{"formula": "intermetallic Ag3Au12Al", "sg": "P4/mmm", "xc": "DFT (r2SCAN)", "heat of formation [eV per atom]": -0.09}
{"formula": "Ba2CeAg5S6 (barium cerium silver sulfide)", "sg": "C2/m", "xc": "DFT (r2SCAN)", "heat of formation [eV per atom]": -1.25}
{"formula": "OsO2F3", "sg": "P21/c", "xc": "r2SCAN+rVV10", "heat of formation [eV per atom]": -1.55}
{"formula": "La8Bi3As3 (lanthanum bismuth arsenide)", "sg": "C2", "xc": "r2SCAN+rVV10", "heat of formation [eV per atom]": -1.32}
{"formula": "C16H20Cl2NiO10", "sg": "P-1", "xc": "r2SCAN+rVV10", "heat of formation [eV per atom]": -0.53}
{"formula": "Tl2PbSiO4", "sg": "Pmn21", "xc": "r2SCAN+rVV10", "heat of formation [eV per atom]": -1.75}
{"formula": "Mg2ZrS4 (magnesium zirconium sulfide)", "sg": "Cmcm", "xc": "DFT (r2SCAN)", "heat of formation [eV per atom]": -1.66}
{"formula": "intermetallic Sc2RhAg", "sg": "P4/mmm", "xc": "DFT (r2SCAN)", "heat of formation [eV per atom]": -0.66}
{"formula": "Nb5As4 (niobium arsenide)", "sg": "I4/m", "xc": "DFT (r2SCAN)", "heat of formation [eV per atom]": -0.71}
{"formula": "intermetallic Y3Ni3Ga", "sg": "Cmcm", "xc": "DFT (r2SCAN)", "heat of formation [eV per atom]": -0.49}
{"formula": "intermetallic Rh6IrZn", "sg": "P4/mmm", "xc": "DFT (r2SCAN)", "heat of formation [eV per atom]": -0.10}
{"formula": "intermetallic CaYRh4", "sg": "F-43m", "xc": "DFT (r2SCAN)", "heat of formation [eV per atom]": -0.63}
{"formula": "Tl5At2F3", "sg": "C2/m", "xc": "r2SCAN+rVV10", "heat of formation [eV per atom]": -1.33}
{"formula": "intermetallic Ca3Hg2", "sg": "P4/mbm", "xc": "DFT (r2SCAN)", "heat of formation [eV per atom]": -0.51, "measured": "formation enthalpy -239 kJ/mol (298 K, Knudsen effusion mass spectrometry)"}
{"formula": "Zn2Ti3O8 (zinc titanium oxide)", "sg": "P63mc", "xc": "DFT (r2SCAN)", "heat of formation [eV per atom]": -2.78}
{"formula": "TlCdCoCl5 (thallium cadmium cobalt chloride)", "sg": "C2/c", "xc": "r2SCAN+U+rVV10", "heat of formation [eV per atom]": -1.17}